Calculated properties

r2SCAN gives Ca2Ir4GeP3 in P-4m2 a calculated band gap with spin-orbit coupling of 0.00 eV.

r2SCAN+rVV10 predicts that C13H14N2O5S in P-1 has a formation energy of -0.33 eV per atom.